At the DD-PBE0 on HSE06 geometries level, Cu at the Mg position in cubic MgO in #225 (charge +1, spin 1, about Oh symmetry, nucleus: Mg with 6 O at 2.08 to 2.11 Å, 2.98 Å from the atom with the most spin, mean of 12 alike) (remark: the isotropic part lacks core polarization) shows a ²⁵Mg Fermi contact term a_iso of 0.44 MHz and an axial component b of the ²⁵Mg hyperfine tensor (A∥ = A_iso + 2b) of -0.12 MHz.